Computed values

According to r²SCAN, W3Mn20C6 in R-3m has a mass density of 9.15 g/cm^3, an E_compound − E_competing phases of 167 meV atom⁻¹, an atomisation energy per atom of 4.54 eV per atom and an electronic density of states at the Fermi level N(EF) of 0.61 per eV per atom.
At the r²SCAN level, orthorhombic HfMoAl in Amm2 shows a mass density of 9.55 g/cm^3, an E_compound − E_competing phases of 11 meV atom⁻¹, an atomisation energy per atom of 5.57 eV per atom and an electronic density of states at the Fermi level N(EF) of 0.77 per eV per atom.
At the r²SCAN level, Ba2Sr(AsO4)2 in R-3m shows a mass density of 5.34 g/cm^3, an E_compound − E_competing phases of 9 meV atom⁻¹ and an atomisation energy per atom of 5.15 eV per atom.
According to LDA, orthorhombic WNi₂ in Immm has a mass density of 14.24 g/cm^3, an E_compound − E_competing phases of 18 meV atom⁻¹ and an electronic density of states at the Fermi level N(EF) of 0.60 per eV per atom.
At the GGA-PBEsol level, tetragonal HfTi₂As in P4₂/n shows a mass density of 8.44 g/cm^3, an E_compound − E_competing phases of 72 meV atom⁻¹ and an electronic density of states at the Fermi level N(EF) of 0.76 per eV per atom.
According to r2SCAN+rVV10, rhombohedral CuGePTe in R3m has a mass density of 5.37 g/cm^3, an E_compound − E_competing phases of 106 meV atom⁻¹, an atomisation energy per atom of 3.58 eV per atom and an electronic density of states at the Fermi level N(EF) of 0.29 per eV per atom.
At the r²SCAN level, rhombohedral TiAl₈C₇ in R3̄m shows a mass density of 3.20 g/cm^3, an E_compound − E_competing phases of 38 meV atom⁻¹, an atomisation energy per atom of 5.70 eV per atom and an electronic density of states at the Fermi level N(EF) of 0.13 per eV per atom.
At the r2SCAN+rVV10 level, monoclinic CsAg₃Te₂ in C2/m shows a mass density of 6.70 g/cm^3, an E_compound − E_competing phases of -22 meV atom⁻¹ and an atomisation energy per atom of 3.03 eV per atom.
According to r2SCAN+rVV10, monoclinic Sc₆Te₂Se in C2/m has a mass density of 4.94 g/cm^3, an E_compound − E_competing phases of 25 meV atom⁻¹, an atomisation energy per atom of 4.69 eV per atom and an electronic density of states at the Fermi level N(EF) of 0.57 per eV per atom.
At the r²SCAN level, Y15FeO16(O2)8 in Cm shows a mass density of 5.20 g/cm^3, an E_compound − E_competing phases of 33 meV atom⁻¹ and an atomisation energy per atom of 6.37 eV per atom.
At the r2SCAN+rVV10 level, tetragonal Ag₂HgSiTe₄ in I4̄2m shows a mass density of 6.40 g/cm^3, an E_compound − E_competing phases of 15 meV atom⁻¹ and an atomisation energy per atom of 2.84 eV per atom.
According to r²SCAN, monoclinic Mo₁₂N₈F in Cm (no spin) has a mass density of 9.17 g/cm^3, an atomisation energy per atom of 5.50 eV per atom and an electronic density of states at the Fermi level N(EF) of 0.384 per eV per atom.